L12 Pt3Ag in Pm-3m, cubic | HSE | density of states within about 0.4 eV of the Fermi energy: 0.626 states/eV per atom
Ti2Ta5 in I4/mmm, tetragonal, neutral titanium vacancy (V_Ti), 35-atom cell | HSE | density of states within about 0.4 eV of the Fermi energy: 0.930 states/eV per atom